CaPdCl6 [R-3]
functional: RPBE
formation energy: -1.24 eV per atom

zincblende SiSn
functional: r2SCAN
remark: doubtful: it includes the strain energy of another functional's geometry
formation energy: 0.16 eV per atom